Calculated properties

Within HSE06//r2SCAN+rVV10, the reaction NH2(surface) + HCl(g) → Cl(surface) + NH3(g) on β-Si<sub>3</sub>N<sub>4</sub>(10-10) with 4.5 NH<sub>2</sub> and 4.5 NH per nm², after replacing 1.5 NH<sub>2</sub> per nm² by Cl (1.32 nm² cell) (remark: not checked against measurements) is found to have a mean reaction energy (from zero up to this coverage) of -0.30 eV and a mean reaction energy (from 0.8 per nm² up to this coverage) of -0.24 eV.
the cleavage of HCOOH* into HCOO* and H* on the (111) face of iridium predosed with 2.5 Me-amd per square nanometre (1.61 nm² cell, Me-amd: N,N'-dimethylacetamidinate) was studied in r2SCAN+rVV10//rev-vdW-DF2 (remark: the same calculation in rev-vdW-DF2 missed its lab check on clean surfaces' barriers; the barrier may be too high, as the path starts above the reactants' lowest state; it binds differently on the clean surface; the clean surface's cell may differ in width), where its energy of the transition state less that on the clean surface, both relative to the gas equals -0.10 eV.
Within LAK on r2SCAN geometries, the 12 Ga atoms in non-crystalline In–Ga–Zn oxide with [In]:[Ga]:[Zn] = 1:1:4 (defect-free, quenched sample 5) (remark: such values missed their lab check; a learned potential made the glass) is found to have a mean size of the quadrupole coupling C_Q of ⁷¹Ga (over all) of 12.0 MHz.
One impact of a neutral 25 eV Ar atom on α-quartz SiO<sub>2</sub>(0001) with 9.7 geminal silanols per nm² after 9.7 OH per nm² were exchanged for Cl (incident along the normal, on a line that passes 1.93 Å from Cl 0.7 Å above the top and 0.54 Å from O 1.4 Å below the top, slab at 0 K) was studied in RPBE on r2SCAN geometries (remark: not checked against measurements; a longer run might end differently; one trajectory, not a mean; too near zero to tell its sign), where its lasting energy change (of the relaxed slab holding the Ar and whatever left it, at rest, over the untouched slab and the free projectile) equals -0.01 eV.
Within r2SCAN+rVV10, the reaction Si-CH3 + HBr → Si-Br + CH4 of one molecule with one Si-CH3 bond in carbon-doped oxide (SiCOH) with one CH3 per Si (amorphous Si<sub>22</sub>C<sub>22</sub>O<sub>33</sub>H<sub>66</sub> model) (lowest found in a search over such bonds) (remark: barely checked against measurements; the glass is a bond-switching model; probably about 0.2 eV too low, to judge by coupled cluster on molecules) is found to have a transition-state energy (relative to the free gas and the empty glass) of 0.98 eV.
Within CCSD(T)//ωB97X-D3(BJ), the gas-phase dissociative electron attachment e⁻ + CuCp(C2H4) → Cu(C2H4) + Cp⁻ (remark: not checked against measurements) is found to have a thermochemical threshold energy at 0 K of 2.47 eV.
Mg on Ti's site next to interstitial H in tetragonal SrTiO3 (I4/mcm) (charge -1, Cs symmetry, local vibrational mode: the highest of 3, mainly a stretch of O-H) was studied in HSE06 at r2SCAN's lattice (remark: the perfect host has unstable modes in r2SCAN; rough, as the stretch pulls hard on its neighbours), where its harmonic wavenumber equals 3580 cm-1.
A Ga atom (bonded to 4 O; 3.21 Å from the defect) at an O vacancy (charge +2; the missing O was bonded to 3 Ga; nearest metals Ga at 1.6 Å, Ga at 2.3 Å, Ga at 3.0 Å, Ga at 3.2 Å and Ga at 3.3 Å) in amorphous In-Ga-Zn oxide (In:Ga:Zn = 1:4:1) was studied in HSE06 on r2SCAN geometries (remark: such values missed their lab check; a learned potential made the glass; includes a lasting rearrangement of the glass), where its quadrupole coupling C_Q of ⁷¹Ga equals 13.6 MHz.
Within r2SCAN + transition-state theory with a kT/h prefactor, near-interface trivalent silicon (two N back bonds, one O back bond), Si<sub>4</sub>O<sub>5</sub>N<sub>2</sub> on Si(001) (1.9 Å into the amorphous Si4O5N2 from interface 1, total charge 0, reaction: Si-H + H2S → Si-SH + H2) (remark: one path at one site in one model; an end point may not be fully relaxed; not checked against measurements) is found to have a log10 of the zero-point-corrected forward rate per second (at 125 °C) of -13.9 and a log10 of the zero-point-corrected forward rate per second (at 400 °C) of -2.7.
A surface Al atom (bonded to 3 O, and to Cl of the adsorbate; 1.7 Å below the adsorbate-free surface's top heavy atom) beside reacted BCl3 (split into BCl2 (on O) and Cl (on Al)) on hydroxylated α-Al<sub>2</sub>O<sub>3</sub>(0001) (5.1 terminal OH/nm², 5.1 bridging OH/nm²) (coverage 0.73 per nm²) was studied in HSE06 ΔSCF on r2SCAN+rVV10 geometries (remark: its lab check passed, but had no case like this; its calibration, in a metal, may not carry over; other products may be lower), where its core-level Al 2p3/2 binding energy (from the vacuum level of the adsorbate-free surface, calibrated to one measured line) equals 79.78 eV.
Within r2SCAN+rVV10, a top Zr atom (originally bonded to 6 F; already out on the surface, 6.4 Å from its lattice site) carrying 1 SCH3 (the surface has 1 F fewer) on fluorinated (-111) surface of monoclinic ZrO<sub>2</sub> with 18.0 F atoms per nm² (in a rebuilt form of the surface, 1.33 nm² cell) (remark: the surface has many rebuilt forms, and lower ones may exist; the surface is metastable, as it has a lower form) is found to have a Bader charge of the Zr atom of 2.70 e, a total Bader charge of the ligands of -0.46 e, an outward displacement of the Zr atom of -1.34 Å, a length of the Zr atom's shortest bond to the surface of 2.12 Å and a number of the Zr atom's remaining bonds to the surface of 3.
Within DFT-r2SCAN, a Ga atom (with a share of the trapped electrons; neighbours O at 1.91, 1.93 and 1.95 Å; nearest metal Ga at 2.45 Å; 1.14 Å from the defect) at an O vacancy with one H 2.5 Å away (charge -1; as H on metal; the missing O was bonded to 3 Ga; the metals nearest to the vacant site are Ga at 1.1 Å, Ga at 1.6 Å, Ga at 2.5 Å, Ga at 3.1 Å and Ga at 3.4 Å) in glassy Ga<sub>2</sub>O<sub>3</sub> (remark: such values missed their lab check; a learned potential made the glass; metals trap two of the electrons) is found to have a quadrupole coupling C_Q of ⁷¹Ga of -15.6 MHz and a field-gradient asymmetry η of 0.63.
Within PBE0-D3(BJ) on r2SCAN+rVV10 geometries, the reaction Zn-O + NH3 → Zn-NH2 + H-O of one molecule with one Zn-O bond in amorphous Zn2SiO4 (at one 2.01 Å bond picked for a low transition state and for a low product, with the attacked Zn bonded to 4 O, and the leaving O to 1 Si and 2 Zn at angles of 94° and 143° to the bond) (remark: a learned potential made the glass) is found to have a calculated gap of the cell at Γ (before the molecule comes) of 4.80 eV, a calculated gap of the cell at Γ (with the molecule beside it, before it reacts) of 4.92 eV and a calculated gap of the cell at Γ (in the product) of 4.84 eV.
thermal ALD of TiSi2 on Si/Ti-terminated C54-TiSi2(131) (axes a < b < c) from TiCpCl3, then SiH4 (doses: 10 Pa for 2 s then 100 Pa for 10 s, with 5 s purges) was studied in a mean-field microkinetic model on rev-vdW-DF2 (worse than guessing on published processes) (remark: this model missed its lab check; the model has no sink for the precursor's carbon, so any that stays limits growth; saturation is unsure, as dense layers rebuild the surface; no growth of TiSi2, with solid SiC favoured; that may be false, as this functional puts deposition too far uphill), where its net Si growth per cycle (100 °C) equals 0.00 atoms/nm², its net Ti growth per cycle (100 °C) equals 0.00 atoms/nm², its net Si growth per cycle (200 °C) equals 0.00 atoms/nm², its net Ti growth per cycle (200 °C) equals 0.00 atoms/nm², its net Si growth per cycle (300 °C) equals 0.0053 atoms/nm² and its net Ti growth per cycle (300 °C) equals 0.00 atoms/nm².
Hf(NH₂)F₃(ad) → Hf(HF)(NH)F₂(ad) on HfN(100) (Hf/N-terminated) was studied in RPBE//rev-vdW-DF2 (remark: this method puts whole depositions too far uphill), where its reaction energy (each species adsorbed separately) equals 2.52 eV.
C on N's site next to a vacancy of B in BN (F-43m) (charge 0, spin 1, about C3v symmetry, nucleus: B with 4 N at 1.53 to 1.58 Å, 1.53 Å from the atom with the most spin, mean of 3 alike) was studied in DFT-HSE06, where its net spin on the atom (in its Voronoi cell) equals -0.006 electrons, its net s spin on the atom (in its PAW sphere) equals -0.004 electrons and its net p spin on the atom (in its PAW sphere) equals -0.011 electrons.